Within r2SCAN, a chemically disordered alloy of AlxMo1−xP (x = 0.625) (F-43m) (remark: The cell didn't keep the structure that is given, since its atoms lie 0.36 Å (rms) from their sites, so its values are those of a distorted form) is found to have a ΔH_mix of 62.5 meV atom⁻¹, an interaction parameter Ω of 0.533 eV per shared site, a density ρ of 3.49 g/cc and a relative volume deviation from Vegard's law of -2.2 %.
Within r2SCAN, a random alloy of Bi12Ge0.333Sn0.667O20 (I23) is found to have a ΔH_mix of 0.2 meV atom⁻¹, an interaction parameter Ω of 0.022 eV per shared site, a density ρ of 9.08 g/cc and a relative volume deviation from Vegard's law of 0.0 %.